Computed values

Within HSEsol, orthorhombic Ti2V3O10 (Pmn21) is found to have a calculated bandgap of 2.07 eV.
orthorhombic PrNi2AlSi2 (Cmmm) was studied in r2SCAN, where its average volume per atom equals 15.2 Å³/atom.
Within r2SCAN+rVV10, trigonal MoBe2C2 (P-3m1) is found to have a heat of formation of -0.11 eV atom⁻¹.
tetragonal CaAg6 (I4/mmm) was studied in r2SCAN, where its ρ(300 K) equals 6.4 micro-ohm cm.
Zr4AsP3 (P-6m2) (spin-orbit: if heavy) was studied in r2SCAN, where its phonon-limited resistivity at room temperature along the most conductive direction (r2SCAN, with any spin-orbit correction) equals 24.48 micro-ohm cm, its maximum-to-minimum directional resistivity ratio from r2SCAN with any spin-orbit coupling correction equals 1.88, its resistivity due to phonon scattering at 77 K, calculated with Ziman's formula equals 3.54 micro-ohm cm, its phonon-limited TCR at room temperature (r2SCAN, including any SOC correction) equals 0.383 % per K, its Drude relaxation time at room temperature (r2SCAN, with any spin-orbit correction) equals 18.5 fs and its plasma frequency (r2SCAN, with any SOC correction) equals 3.02 eV.
hexagonal LiIr2SnGe2 (P63/mmc) was studied in r2SCAN, where its magnetic moment equals 0.00 Bohr magnetons per atom.
orthorhombic SrGa2Si4 (Cmc21) was studied in r2SCAN, where its bulk elastic modulus equals 75 GPa.
Within r2SCAN, tetragonal Sr4Ta3VO12 (P4/mnc) (wavelength: 555, thickness: 200) is found to have a reflectivity difference ΔR between polarisations at λ = 555 nm of 3 points.
hexagonal Ag3Au2Sb (P-62m) was studied in r2SCAN+rVV10, where its G equals 26 GPa and its Young modulus equals 71 GPa.
Within the RPA on the rivals' mixture (on r2SCAN's orbitals), monoclinic SiB4O8 (C2) is found to have a RPA energy relative to competing phases of 42 meV atom⁻¹.
Within r2SCAN, hexagonal BaSr2PN (P63/mmc) is found to have a calculated bandgap of 1.33 eV.
Within r2SCAN, orthorhombic Mg3WN4 (Pmn21) is found to have a high-frequency dielectric constant ε∞ of 4.57, a min. optical phonon freq. (Γ point) of 124 cm^-1 and a frequency of the highest optical mode at the Γ point (LO–TO splitting included) of 917 cm^-1.
Within r2SCAN+rVV10, monoclinic Pr2IBrCl4 (Pm) is found to have a G of 20 GPa and a Young modulus of 50 GPa.
the (110) beta-ZrMo2O8 surface was studied in r2SCAN, where its VBM depth below vacuum equals 9.21 eV.
Within at 0 K, r2SCAN, monoclinic Na2AlTaO5 (Cc) is found to have a maximum clamped Pockels coefficient r^S of 32.11 pm/V, a n³r^S in the optimum orientation of 217.2 pm/V and a maximum clamped EO figure of merit n³r/εr (εr in the field direction) of 6.47 pm/V.
Within r2SCAN, orthorhombic NaCa3Nb4O12 (Pmmn) is found to have an average volume per atom of 12.2 Å³/atom.
tetragonal Mo5Ge3 (I4/mcm) was studied in r2SCAN, where its calculated bandgap equals 0.00 eV. Experiment gives it a band gap of 0 eV (metallic, no gap).
SrClF5 (P-1) was studied in PBE0, where its magnetic moment equals 0.00 Bohr magnetons per atom.
Within r2SCAN+U, ScTaO4 (Cmmm) is found to have a heat of formation of -3.53 eV atom⁻¹.
Within r2SCAN, AgScTe2 (C2/m) is found to have a largest principal value of the r2SCAN BTE lattice thermal conductivity tensor at room temperature of 1.34 W/m-K.
Within PBEsol, orthorhombic Al3B8 (Fmmm) is found to have a heat of formation of 0.01 eV atom⁻¹.
orthorhombic Be2PH (Cmcm) was studied in HSEsol, where its magnetic moment equals 0.00 Bohr magnetons per atom.
Within PBEsol, the (10-12) hexagonal AlZr4N3 surface (P63/mmc) is found to have a WF of 3.11 eV.
foordite SnNb2O6 was studied in r2SCAN, where its calculated Kane energy at the minimum direct band gap equals 0.32 eV.